{"compound": "monoclinic CaBiS2Br", "space_group": "C2/m", "method": "r2SCAN+D3(BJ)", "ρ [g/cm³]": 4.847, "average nearest-neighbour interatomic distance [Å]": 2.711, "cell length a [Å]": 13.30, "b [Å]": 4.038, "unit-cell edge length c [Å]": 10.03, "angle between the a and c axes of the conventional cell [deg]": 90.20}
{"compound": "orthorhombic intermetallic Ta2Ti2Ir3Rh", "space_group": "Fmmm", "method": "DFT (PBEsol)", "bulk modulus B [GPa]": 263}